| Formula | System | Functional | Remark | Result |
|---|---|---|---|---|
| a-SiO_x with x = 1.75 (simulation cell: Si40O70) | reaction Si-O + HF → Si-F + H-O of one molecule with one Si-O bond, at one 1.63 Å bond picked for a low transition state, with the attacked Si bonded to 4 O, and the leaving O to 2 Si at an angle of 119° to the bond, in the product | r2SCAN+rVV10 | the glass is a bond-switching model; the attacked bond doesn't fully break | Bader charge of the attacked Si 3.28 e; Bader charge of the leaving O -1.53 e; Bader charge of the molecule's F -0.86 e; Bader charge of the transferred H 0.70 e |
| methylated silica glass (SiCOH) with three Si atoms per methyl group (simulation cell Si30C10O55H30) | reaction Si-O + H2O → Si-OH + H-O of one molecule with one Si-O bond, at one 1.6 Å bond picked as typical, with the attacked Si bonded to 4 O, and the leaving O to 2 Si at an angle of 164° to the bond, in the product | r2SCAN+rVV10 | the glass is a bond-switching model | Bader charge of the attacked Si 3.26 e; Bader charge of the leaving O -1.47 e; Bader charge of the molecule's O -1.47 e; Bader charge of the transferred H 0.65 e |
| amorphous Si4O5N2 | reaction Si-N + H2O → Si-OH + H-N of one molecule with one Si-N bond, at one 1.73 Å bond picked as typical, with the attacked Si bonded to 2 O and 2 N, and the leaving N to 3 Si at angles of 131° and 131° to the bond, at the transition state | r2SCAN+rVV10 | a learned potential made the glass; the attacked bond doesn't fully break; a higher saddle may lie on the way | Bader charge of the attacked Si 3.21 e; Bader charge of the leaving N -2.09 e; Bader charge of the molecule's O -1.39 e; Bader charge of the transferred H 0.50 e |
| a-Si:H with C_H = 10 at.% (simulation cell: H12Si108) | reaction Si-Si + H2 → Si-H + H-Si of one molecule with one Si-Si bond, at one 2.37 Å bond picked for a low transition state, with the attacked Si bonded to 4 Si, and the leaving Si to 4 Si at angles of 84°, 121° and 131° to the bond, at the transition state | r2SCAN+rVV10 | a learned potential made the glass; other bonds change too; the highest of 2 saddles; a higher saddle may lie on the way | Bader charge of the attacked Si 0.47 e; Bader charge of the leaving Si 0.04 e; Bader charge of the molecule's attacking H -0.32 e; Bader charge of the transferred H -0.25 e |
| non-crystalline SiCN hydrogenated to 39 at.% H (cell formula Si36N22C28H54) | reaction Si-N + H2S → Si-SH + H-N of one molecule with one Si-N bond, at one 1.73 Å bond picked as typical, with the attacked Si bonded to 2 N and 2 C, and the leaving N to 1 H and 2 Si at angles of 121° and 123° to the bond, before the molecule comes | r2SCAN+rVV10 | the glass is a bond-switching model | Bader charge of the attacked Si 2.97 e; Bader charge of the leaving N -1.98 e |
| porous low-k organosilicate glass (SiCOH) with two methyl groups per three Si atoms (simulated as Si27C18O45H54) | reaction Si-CH3 + HF → Si-F + CH4 of one molecule with one Si-CH3 bond, at one 1.84 Å bond picked for a low transition state, with the attacked Si bonded to O at 1.62, O at 1.62, O at 1.63 and C at 1.84 Å, and the leaving C to H at 1.09, H at 1.09, H at 1.10 and Si at 1.84 Å at angles of 110°, 111° and 111° to the bond, at the transition state | r2SCAN+rVV10 | the glass is a bond-switching model | Bader charge of the attacked Si 3.20 e; Bader charge of the leaving C -0.64 e; Bader charge of the molecule's F -0.80 e; Bader charge of the transferred H 0.41 e |
| HfSiO4 (amorphous) | reaction Si-O + H2O → Si-OH + H-O of one molecule with one Si-O bond, at one 1.65 Å bond picked for a low transition state, with the attacked Si bonded to 4 O, and the leaving O to 1 Si and 2 Hf at angles of 102° and 127° to the bond, at the transition state | r2SCAN+rVV10 | a learned potential made the glass; other bonds change too; the highest of 2 saddles; the attacked bond doesn't fully break; a higher saddle may lie on the way | Bader charge of the attacked Si 3.21 e; Bader charge of the leaving O -1.45 e; Bader charge of the molecule's O -1.31 e; Bader charge of the transferred H 0.69 e |
| phosphosilicate glass (PSG) with P:Si = 1:8 (Si32P4O74 model) | reaction Si-O + HF → Si-F + H-O of one molecule with one Si-O bond, at one 1.62 Å bond picked as typical, with the attacked Si bonded to 4 O, and the leaving O to 2 Si at an angle of 148° to the bond, before the molecule comes | r2SCAN+rVV10 | the glass is a bond-switching model | Bader charge of the attacked Si 3.28 e; Bader charge of the leaving O -1.64 e |